First-principles data

PBE0 predicts that SnPb2SeTe2 (P-3m1) (-1.2% uniaxial strain along [11-20]) has a theoretical minimum direct energy gap of 1.041 eV. WC predicts that GaAl (Cm) has an electronic DOS in a window of about ±0.2 eV centered on the Fermi energy of 0.392 states/eV per atom.